{"formula": "rutile germanium dioxide(001)", "case": "film 11.6 angstroms in thickness", "xc": "GGA-PBEsol", "ionization potential [eV]": 6.93}
{"formula": "InAs", "case": "(110) film, about 9 Å thick", "xc": "r²SCAN+D3(BJ)", "ionization potential [eV]": 5.16}
{"formula": "chromium(II) fluoride (CrF₂)", "sg": "P2₁/c, #14", "case": "(010) surface plane, film 9.3 angstroms in thickness", "xc": "HSE06 hybrid DFT", "ionization potential [eV]": 4.80}
{"formula": "BN", "sg": "P-6m2", "case": "sheet, 4 layers", "xc": "vdW-DF-cx", "remark": "doubtful", "ionization potential [eV]": 5.98}